First-principles data

| compound | space group | system | method | Cauchy shear stress τ under 21% shear deformation [GPa] | Cauchy shear stress τ under 23.4% shear deformation [GPa] | Cauchy shear stress τ under 24.5% shear deformation [GPa] | Cauchy shear stress τ under 25.4% shear deformation [GPa] | Cauchy shear stress τ under 26.2% shear deformation [GPa] | Cauchy shear stress τ under 28% shear deformation [GPa] |
|---|---|---|---|---|---|---|---|---|---|
| titanium disilicide (TiSi$_{2}$) | Fddd | C54-type structure, setting with b < a < c, sheared along [110] on the (001) plane, remaining stresses relaxed to zero | RPBE | 14.3 | 14.7 | 14.7 | 14.4 | 13.9 | 12.0 |